DFT results

PBE run on Ta2VC3 (Immm, no. 71) finished: average volume per atom = 10.5 Å³ per atom
r2SCAN+D3(BJ) run on InGa2AlAs4 (P-4m2, no. 115), neutral As vacancy (VAs) (next to 2 Ga and 2 In), 64-atom cell, from the pure elements (remark: doubtful: it includes the strain energy of another functional's geometry) finished: formation energy E_f = 3.07 eV
PBE run on HfTiNbN3 (Imm2), (010) surface, 4.4 Å film finished: density of states within about 0.2 eV of the Fermi energy = 0.514 states/eV per atom
HSE06@PBE run on KInS2 (R-3m, no. 166), neutral interstitial O atom (O_i), 28-atom cell finished: calculated maximum gap around the Fermi energy = 2.735 eV, calculated E_gap (HOMO-LUMO) = 2.735 eV
r²SCAN run on Bi4Se4IBr3 (Pm, no. 6) finished: E_f = -0.65 eV/atom
PET-MAD-S 1.6+D3(BJ) (machine-learned potential) run on TiSiC2 (R3m), (11-20) surface, 4.8 Å film finished: surface energy σ = 2.42 J/m²
PBEsol run on NiCuAl2 (110) surface (P4/mmm, no. 123), 8.2 Å film finished: density of states within about 0.2 eV of the Fermi energy = 0.424 states/eV per atom
PBEsol run on Ta2O5 (010) surface (Cmmm, no. 65), 6.5 Å film finished: surface energy σ = 0.78 J/m²